First-principles data

With r2SCAN meta-GGA, we obtain for a Pt(Ag) center in Ag2 Au1 Ca4 (space group R-3m, #166) (substituted fraction x = 1/8) a cell length a of 5.143 Å, a lattice parameter c of 25.15 Å, a ⟨d_NN⟩ (dopant site, 8-fold coordination) of 3.032 Å and a relative variation of the volume per atom of -1.500 %.
With r2SCAN meta-GGA, we obtain for a Sc(Ca) center in Ba1 Ca1 Fe1 O6 Sr1 (space group F-43m, #216) (substituted fraction x = 1/4) a cell length a of 8.083 Å, a ⟨d_NN⟩ (dopant site, 6-fold coordination) of 2.111 Å and a relative variation of the volume per atom of -2.093 %.
With r2SCAN meta-GGA, we obtain for an In(Si) center in Mg2 O4 Si1 (space group P-3m1, #164) (substituted fraction x = 1/6) a cell length a of 5.948 Å, a lattice parameter c of 4.884 Å, a ⟨d_NN⟩ (dopant site, 4-fold coordination) of 2.036 Å and a relative variation of the volume per atom of 2.562 %.
With r2SCAN meta-GGA, we obtain for Si substituting for C (site 3 of 3) in Hf4Ti4C5 (space group R3m) (1 in 10) a cell length a of 6.399 Å, a lattice parameter c of 16.08 Å, a ⟨d_NN⟩ (dopant site, 6-fold coordination) of 2.490 Å and a relative variation of the volume per atom of 5.422 %.
With r2SCAN meta-GGA, we obtain for Ag substituting for Ta in D022 TaAl3 (space group I4/mmm) (1 in 9) a cell length a of 3.861 Å, a lattice parameter c of 8.454 Å, a ⟨d_NN⟩ (dopant site, 12-fold coordination) of 2.841 Å and a relative variation of the volume per atom of 0.732 %.
With r2SCAN meta-GGA, we obtain for Au substituting for Co (site 5 of 5) in Ru2Co5Cu5 (space group P3m1) (6.67% Au) a cell length a of 2.573 Å, a lattice parameter c of 24.91 Å, a ⟨d_NN⟩ (dopant site, 12-fold coordination) of 2.594 Å and a relative variation of the volume per atom of 1.762 %.
In experiments on KO3I (P1), the density is 3.9 g/cm³ (293 to 298 K). With r2SCAN meta-GGA, we obtain for rhombohedral KO3I (space group R3m, #160) a cell length a of 6.234 Å, a lattice parameter c of 7.863 Å, a calculated density of 4.029 g/cm3, a mean distance to the closest neighbouring atom of 2.044 Å and a shortest nearest-neighbor distance of 1.819 Å.
With r2SCAN meta-GGA, we obtain for Ca5Al4 (space group C2/m) a cell length a of 11.05 Å, a cell parameter along the b axis of 4.845 Å and a lattice parameter c of 10.83 Å.
Calculations on a Si(Al) center (next to 6 Al, 3 Co, 2 Ni and 3 Ru) in Al3 Co1 Ni1 Ru1 (space group P3m1, #156) (substituted fraction x = 1/18) with r2SCAN meta-GGA yield a cell length a of 4.079 Å, a lattice parameter c of 5.016 Å, a ⟨d_NN⟩ (dopant site, 14-fold coordination) of 2.653 Å and a relative variation of the volume per atom of -0.432 %.
Calculations on Pt substituting for Cu in ZrRh2Cu (space group P4/mmm) (1 in 8) with r2SCAN meta-GGA yield a cell length a of 4.007 Å, a lattice parameter c of 3.702 Å, a ⟨d_NN⟩ (dopant site, 12-fold coordination) of 2.787 Å and a relative variation of the volume per atom of 0.697 %.
With r2SCAN meta-GGA, we obtain for S substituting for As (next to 1 Al and 3 Ga) in GaAl2As3 (space group P3m1) (1 in 12) a cell length a of 4.022 Å, a lattice parameter c of 9.750 Å, a ⟨d_NN⟩ (dopant site, 4-fold coordination) of 2.467 Å and a relative variation of the volume per atom of -0.357 %.
With HSE06 hybrid DFT, we obtain for a Se(O) center (6-fold site) in Cs1 Na1 O3 Ti1 (space group Cmcm, #63) (substituted fraction x = 1/24) a cell length a of 5.995 Å, a cell parameter along the b axis of 12.74 Å, a lattice parameter c of 5.570 Å, a mean distance between the dopant and the closest atom of 2.423 Å and a relative variation of the volume per atom of 11.15 %.
With HSE06 hybrid DFT, we obtain for a Se(S) center (site 1 of 4) in Cu3 S8 Ta2 Tl3 (space group P1, #1) (substituted fraction x = 1/16) a cell length a of 5.621 Å, a cell parameter along the b axis of 7.691 Å, a lattice parameter c of 10.55 Å, a ⟨d_NN⟩ (dopant site, 3-fold coordination) of 2.471 Å and a relative variation of the volume per atom of 0.540 %.
With r2SCAN meta-GGA, we obtain for ordered Sn0.1Ge0.3Si0.6 (space group I-4m2, #119) a cell length a of 3.964 Å and a lattice parameter c of 28.19 Å.
Calculations on Y4GeBi2Te (space group P2/m) with r2SCAN meta-GGA yield a cell length a of 7.575 Å, a cell parameter along the b axis of 4.360 Å and a lattice parameter c of 7.580 Å.
With r2SCAN meta-GGA, we obtain for Ga substituting for B (site 3 of 4) in FeCo2NiB4 (space group Pm) (1 in 16) a cell length a of 3.936 Å, a cell parameter along the b axis of 3.109 Å, a lattice parameter c of 5.194 Å, a ⟨d_NN⟩ (dopant site, 9-fold coordination) of 2.220 Å and a relative variation of the volume per atom of 4.093 %.
Calculations on B substituting for C (next to 3 Hf and 3 Ta) in V2HfTa2C5 (space group R3m) (1 in 20) with r2SCAN meta-GGA yield a cell length a of 3.116 Å, a lattice parameter c of 37.69 Å, a ⟨d_NN⟩ (dopant site, 6-fold coordination) of 2.267 Å and a relative variation of the volume per atom of 0.507 %.
With r2SCAN meta-GGA, we obtain for Al1 N1 Y3 (space group Pm-3m, #221) a cell length a of 4.769 Å.
With r2SCAN meta-GGA, we obtain for a Pd(Ag) center (site 2 of 5) in Ag10 La1 Sr1 (space group Pmmm, #47) (substituted fraction x = 1/20) a cell length a of 4.616 Å, a cell parameter along the b axis of 5.665 Å, a lattice parameter c of 9.733 Å, a ⟨d_NN⟩ (dopant site, 8-fold coordination) of 2.809 Å and a relative variation of the volume per atom of -0.996 %.
Calculations on a Hf(Zr) center in Ag1 N1 Ti2 Zr1 (space group P4/mmm, #123) (with 25% hafnium) with r2SCAN meta-GGA yield a cell length a of 4.153 Å, a lattice parameter c of 4.433 Å, a ⟨d_NN⟩ (dopant site, 2-fold coordination) of 2.193 Å and a relative variation of the volume per atom of -0.386 %.
With r2SCAN meta-GGA, we obtain for a Sb(Mg) center in Cu1 Mg1 S4 Sn1 (space group Imma, #74) (substituted fraction x = 1/4) a cell length a of 7.335 Å, a cell parameter along the b axis of 7.399 Å, a lattice parameter c of 10.40 Å, a ⟨d_NN⟩ (dopant site, 6-fold coordination) of 2.556 Å and a relative variation of the volume per atom of 1.542 %.
Calculations on a Na(Si) center in stishovite (SiO2) (with 25% sodium) with r2SCAN meta-GGA yield a cell length a of 4.552 Å, a lattice parameter c of 2.809 Å, a ⟨d_NN⟩ (dopant site, 6-fold coordination) of 2.142 Å and a relative variation of the volume per atom of 22.34 %.
Calculations on a Mo(Ta) center in Ba2 O6 Ta1 Ti1 (space group Fm-3m, #225) (substituted fraction x = 1/4) with r2SCAN meta-GGA yield a cell length a of 8.101 Å, a ⟨d_NN⟩ (dopant site, 6-fold coordination) of 2.098 Å and a relative variation of the volume per atom of 0.006 %.
With r2SCAN meta-GGA, we obtain for Au1 Ba2 Pd4 Sn3 (space group P-4m2, #115) a cell length a of 4.731 Å and a lattice parameter c of 10.78 Å.
Calculations on a Mg(Zn) center in Rh2 Zn1 (space group I4/mmm, #139) (substituted fraction x = 1/9) with DFT (PBEsol) yield a cell length a of 2.712 Å, a lattice parameter c of 11.02 Å, a ⟨d_NN⟩ (dopant site, 12-fold coordination) of 2.691 Å and a relative variation of the volume per atom of 0.794 %.
Calculations on Pb3 S1 Se4 Sn2 (space group I4/mmm, #139) with r2SCAN meta-GGA yield a cell length a of 4.297 Å, a lattice parameter c of 30.38 Å, a calculated density of 7.147 g/cm3, a mean distance to the closest neighbouring atom of 3.006 Å and a shortest nearest-neighbor distance of 2.951 Å.
With DFT (PBEsol), we obtain for Ni3 Pt5 (space group P4/mmm, #123) a cell length a of 2.707 Å and a lattice parameter c of 14.63 Å.
Calculations on Ba5 In4 Mg4 (space group C2/m, #12) with r2SCAN meta-GGA yield a cell length a of 18.99 Å, a cell parameter along the b axis of 5.092 Å, a lattice parameter c of 13.43 Å, a calculated density of 4.496 g/cm3, a mean distance to the closest neighbouring atom of 3.209 Å and an angle β between the conventional lattice vectors a and c of 135.0 degrees.
Calculations on InAlO2 (space group R-3m) with r2SCAN meta-GGA yield a cell length a of 2.897 Å and a lattice parameter c of 19.35 Å.
With r2SCAN meta-GGA, we obtain for a Rh(W) center in tetragonal WO3 (space group P4/ncc, #130) (with 12.5% rhodium) a cell length a of 5.204 Å, a lattice parameter c of 7.916 Å, a ⟨d_NN⟩ (dopant site, 5-fold coordination) of 1.880 Å and a relative variation of the volume per atom of -1.030 %.
Calculations on a Mn(Ni) center in Ag1 Al6 Cu2 Ni1 (space group P3m1, #156) (substituted fraction x = 1/4) with r2SCAN meta-GGA yield a cell length a of 4.155 Å, a lattice parameter c of 10.04 Å, a ⟨d_NN⟩ (dopant site, 11-fold coordination) of 2.581 Å and a relative variation of the volume per atom of 0.330 %.
Calculations on CoPdP (space group P4/nmm) with r2SCAN meta-GGA yield a cell length a of 3.585 Å and a lattice parameter c of 5.798 Å.